Calculated properties

Formula & System & Functional & Remark & Result \\
\hline
Ir_Ta in a-TaC & site-averaged & PBEsol on r2SCAN geometries & not checked against measurements; a learned potential made the glass; some hops don't start from their lowest state; some hops differ from the host atom's; only 2 sites gave a value; sites were chosen for an easy hop of the host's atom & binding energy with an adjacent tantalum vacancy, positive when binding is favorable -0.20 eV; E$_{a}$(vacancy hop) − E$_{a}$(Ta self-hop), from barrier difference minus vacancy binding -0.80 eV \\
Pd_Ta in a-Ta$_{50}$N$_{32}$O$_{18}$ & site-averaged & RPBE on r2SCAN geometries & not checked against measurements; a learned potential made the glass; some hops differ from the host atom's; only 2 sites gave a value; sites were chosen for an easy hop of the host's atom & binding energy with an adjacent tantalum vacancy, positive when binding is favorable -0.05 eV; E$_{a}$(vacancy hop) − E$_{a}$(Ta self-hop), from barrier difference minus vacancy binding 0.14 eV \\
B_Ta in a-Ta$_{4}$N & site-averaged & RPBE on r2SCAN geometries & not checked against measurements; a learned potential made the glass; some hops differ from the host atom's; sites were chosen for an easy hop of the host's atom & binding energy with an adjacent tantalum vacancy, positive when binding is favorable -0.53 eV; E$_{a}$(vacancy hop) − E$_{a}$(Ta self-hop), from barrier difference minus vacancy binding 0.79 eV \\
In on Ta's site in amorphous Ta50N32O18 & mean over sites & PBEsol on r2SCAN geometries & not checked against measurements; a learned potential made the glass; some hops differ from the host atom's; sites were chosen for an easy hop of the host's atom & binding energy with an adjacent tantalum vacancy, positive when binding is favorable 0.30 eV; E$_{a}$(vacancy hop) − E$_{a}$(Ta self-hop), from barrier difference minus vacancy binding -0.91 eV \\
V substituting for Ta in amorphous Cu$_{50}$Ta$_{50}$ & site-averaged & PBEsol on r2SCAN geometries & not checked against measurements; a learned potential made the glass; only 2 sites gave a value; sites were chosen for an easy hop of the host's atom & binding energy with an adjacent tantalum vacancy, positive when binding is favorable -0.38 eV; jump barrier into an adjacent tantalum vacancy 0.42 eV \\
Nb_Ta in a-Ru$_{37}$Ta$_{37}$N$_{26}$ & site-averaged & r2SCAN & not checked against measurements; a learned potential made the glass; only 2 sites gave a value; sites were chosen for an easy hop of the host's atom & binding energy with an adjacent tantalum vacancy, positive when binding is favorable -0.06 eV; jump barrier into an adjacent tantalum vacancy 1.41 eV; E$_{a}$(vacancy hop) − E$_{a}$(Ta self-hop), from barrier difference minus vacancy binding -0.03 eV \\
Ge_Ta in a-TaB$_{2}$ & site-averaged & r2SCAN & not checked against measurements; a learned potential made the glass; only 2 sites gave a value; sites were chosen for an easy hop of the host's atom & binding energy with an adjacent tantalum vacancy, positive when binding is favorable 0.38 eV \\
P on Ta's site in amorphous Cu50Ta50 & mean over sites & r2SCAN & not checked against measurements; a learned potential made the glass; some hops differ from the host atom's; only 1 site gave a value; sites were chosen for an easy hop of the host's atom & binding energy with an adjacent tantalum vacancy, positive when binding is favorable 0.05 eV \\
Au_Ta in a-Ta$_{4}$N & site-averaged & RPBE on r2SCAN geometries & not checked against measurements; a learned potential made the glass; some hops differ from the host atom's; only 2 sites gave a value; sites were chosen for an easy hop of the host's atom & binding energy with an adjacent tantalum vacancy, positive when binding is favorable 0.03 eV; E$_{a}$(vacancy hop) − E$_{a}$(Ta self-hop), from barrier difference minus vacancy binding 0.15 eV \\
Re on Ta's site in amorphous TaC & mean over sites & RPBE on r2SCAN geometries & not checked against measurements; a learned potential made the glass; sites were chosen for an easy hop of the host's atom & binding energy with an adjacent tantalum vacancy, positive when binding is favorable -0.20 eV \\